First-principles data

[r2SCAN+rVV10 on rev-vdW-DF2 geometries] bare Co(0001), ordered monolayer of the alcohol C10H5F17O (R-OH → RO* + ½ H2, R = 1H,1H,2H,2H-perfluorodecyl), 3.17 molecules per nm², 1 per cell (remark: not checked against measurements; uncertain by about 0.2 μB): change in the ferromagnetic slab's spin moment on coating = 0.6 μB per molecule